Calculated properties

Q: What does optB88-vdW//rev-vdW-DF2 give for the reaction Cu(CF3C(O)CC(CF3)O)(hfac)* → Cu(hfac)* + CF3C(O)CC(CF3)O* on Cu(111) (hfac: hexafluoroacetylacetonate) (remark: this method puts whole depositions too far uphill)?
A: The reaction energy with each species adsorbed separately is 0.16 eV.

Q: What does optB88-vdW//rev-vdW-DF2 give for the reaction (EtCp)* → cyclo[C(CHCH3)CHCHCHCH]* + H* on Si-terminated CoSi2(111) (remark: not checked against measurements)?
A: The reaction energy with each species adsorbed separately is -0.06 eV.

Task: estimate the optB88-vdW//rev-vdW-DF2 result for the reaction Ti(CH3CH(CH2)CH3)CpCl2* + H* → TiCpCl2* + CH3CH(CH3)CH3* on Al-terminated γ-TiAl(110) (remark: this method puts whole depositions too far uphill).
Answer: reaction energy with each species adsorbed separately -0.86 eV

Q: What does rev-vdW-DF2 give for *Al(CH₃)₂Cl + *RhF₆ → *Al(CH₃)₂ClF + *RhF₅ on the mixed Al/Rh-terminated RhAl(110) surface (remark: this method puts whole depositions too far uphill)?
A: The reaction energy with each species adsorbed separately is -3.69 eV.